Simulation summary

At the GGA-PBE level, InAl2N3 (Cmc21) shows a transverse speed of sound in a polycrystal of 4.460 km/s and an elastic Debye temperature of 642.0 K.